First-principles data

At the r²SCAN level, RuMoSi4C6 (space group #156) shows a density of 4.777 g/cm³, a mean distance to the nearest neighbour of 1.904 Å, a lattice constant a of 3.099 Å, a lattice constant c of 15.94 Å and a mean distance from the Ru site to its 4 nearest neighbours of 1.986 Å.